Simulation summary

monoclinic ordered GeSe₀.₅Te₀.₅ (P2₁/m, no. 11), two-dimensional structure, 2-layer-thick film by rev-vdW-DF2 -> CBM depth below vacuum 4.04 eV
tetragonal AgBS₂ (I4̄2d, no. 122) by PBEsol+D3 -> elastic stiffness c11 166.6 GPa, elastic stiffness c12 98.07 GPa, elastic stiffness c13 98.58 GPa, elastic stiffness c33 124.2 GPa
hexagonal Fe₆PtNi (P6̄m2, no. 187) by PET-OMat-S (machine-learned potential) -> E_f 0.02 eV per atom
orthorhombic ordered AlP₀.₅As₀.₅ (Pmn2₁, no. 31) by HSE03 -> theoretical largest energy gap near the Fermi level 1.863 eV, theoretical highest occupied to lowest unoccupied eigenvalue gap 1.863 eV
triclinic InGa₂Al₃N₆ (P1, no. 1), Si substituting for Ga (site 2 of 2), 1/4 substitution by GGA-PBE -> a 3.196 angstrom, b-axis lattice constant 5.193 angstrom, lattice parameter c 8.623 angstrom, mean distance between the dopant and its 4 nearest neighbours 1.793 angstrom, lattice volume change on a per-atom basis -0.885 %
orthorhombic Ta₂MoCN₂ (Amm2, no. 38) by SevenNet-l3i5 (machine-learned potential) -> bulk elastic modulus 331 GPa
orthorhombic Ge₂N₂O (Cmc2₁, no. 36), (110) surface, 9.8 Å thick by DFT-LDA -> CBM depth below vacuum 4.68 eV
orthorhombic VSn₃O₈ (Immm, no. 71) by GGA-PBEsol (remark: doubtful) -> direction-averaged hole mass mh (harmonic mean) 2.054 m₀